Simulation summary

Calculations on Ce₃CdAlS₇ (P6₃) with r²SCAN (remark: the magnetic order is undecided) yield a largest atom-resolved magnetic moment of 0.99 Bohr magnetons, a volume magnetization μ_0M of 0.13 T and an energy advantage of parallel spin alignment over the best alternative arrangement of 0.0 meV per magnetic atom.

Calculations on CaBiOBr2F (P4/nmm) with r²SCAN yield a total magnetic moment per atom of 0.00 μ_B/atom.

Calculations on SrPd₉Hg₂ (I4/mmm) with r²SCAN yield a mean atomic volume of 16.9 Å³/atom.

With r²SCAN, we obtain for K2Sc6Se6S3 (P-31m) an incompressibility of 46 GPa.

Calculations on Si₂P₃H (Cc) with r²SCAN yield a calculated energy gap of 1.56 eV.

With r²SCAN, we obtain for a Ta₂NbCo₃Si₃(0 0 1) slab (Pnma) (spin polarisation off) a vacuum work function of 4.47 eV.

With HSE06, we obtain for TlSr₂Cr₂OsO₁₂ (C2/c) a calculated lowest direct bandgap of 0.78 eV.

With r2SCAN+rVV10, we obtain for Cu₂Al₂Si₅Se₈S₂ (C2) a mean atomic volume of 23.8 Å³/atom.

Calculations on the (001) surface of MgNiSi (P4/nmm) (sites: 1) with RPA, on RPBE's structures yield a RPA adsorption energy of H of -0.30 eV, an E_ads^RPA(CO) of -0.38 eV and a RPA adsorption energy of H relative to that of CO of 0.07 eV.

Calculations on Hf₃CdB₄Bi (P3m1) with r²SCAN yield a formation enthalpy of -0.68 eV atom⁻¹.

Calculations on the (103) surface of Cu2Al (I4/mmm) with r²SCAN yield a vacuum work function of 4.81 eV.

Calculations on HfZr₃Sn₄O₁₂ (P1) with HSEsol yield a total magnetic moment per atom of 0.00 μ_B/atom.

With r2SCAN+rVV10, we obtain for Se8S (C2) a mean atomic volume of 26.6 Å³/atom.

With r²SCAN, we obtain for the (100) surface of Pb2SnO4 (P42/mbc) a surface energy per unit area of 0.39 J m-2.

With r2SCAN, without spin-orbit coupling, over all directions, we obtain for Ag₂MgGeS₄ (I4̄) an average electron effective mass of 0.24 m_0.

Calculations on the (210) surface of Cs2AuH2 (I4/mmm) with r2SCAN+rVV10 yield a vacuum work function of 2.19 eV.

Calculations on PtGe15O32 (C2) with r2SCANh yield a mean atomic volume of 9.1 Å³/atom.

With HSE06, we obtain for Ba₈Al₁₂O₂₅ (P4̄3m) a total magnetic moment per atom of 0.00 μ_B/atom.

Calculations on Li₂GeI₂Br₂ (R3̄m) with HSE06+D3 yield a formation enthalpy of -1.09 eV atom⁻¹.

Calculations on RbLiSc₂O₄ (P6₃/mmc) with r2SCAN+rVV10 yield an incompressibility of 114 GPa.

Calculations on LiRuO₂ (C2/m) with r²SCAN yield a largest atom-resolved magnetic moment of 0.64 Bohr magnetons, a volume magnetization μ_0M of 0.00 T and an energy advantage of parallel spin alignment over the best alternative arrangement of -1 meV per magnetic atom.

Calculations on BeGaAlGeN4 (Pc) with DD-RSH-CAM with spin-orbit coupling yield a calculated energy gap of 5.38 eV.

With r2SCAN+rVV10, we obtain for Ba₆Hf₃O₁₀(O₂)₂ (C2/c) a mean atomic volume of 15.5 Å³/atom.

With r2SCAN+U, we obtain for Y₈CdMn₇O₂₄ (P1̄) a mean atomic volume of 11.5 Å³/atom.

With B3LYP, we obtain for Cu16SnSi7O24 (Pm) a D_calc of 4.31 g/cm3.

Calculations on KBa₇Ni₉Ru₃Zn₄GeAs₁₅ (Pmm2) with r²SCAN yield a shear modulus μ of 29 GPa and a Young's modulus of elasticity of 76 GPa.

Calculations on BaNb₃Te₃ (P6₃/m) with r2SCAN+rVV10, for its lowest face yield a γ_s of 0.27 J m-2 and a work function Φ of 3.57 eV.

With r²SCAN, we obtain for Rb₄MgMoN₄ (I222) a mean atomic volume of 20.9 Å³/atom.

Calculations on a Sc₄Zr₂Cu₈Be₁₂Zn₃(1 0 1) slab (C2/m) with r²SCAN yield a surface energy per unit area of 2.02 J m-2.

With r2SCAN+rVV10, we obtain for Cs₇CaTe₅F₂₃ (P1̄) a total magnetic moment per atom of 0.00 μ_B/atom.

With r2SCAN+rVV10, we obtain for a GeSi(2 0 1) slab (Pnma) a surface energy per unit area of 1.55 J m-2.

Calculations on CuTi₂O₅ (C2/m) with r2SCAN+U yield a mean atomic volume of 11.4 Å³/atom.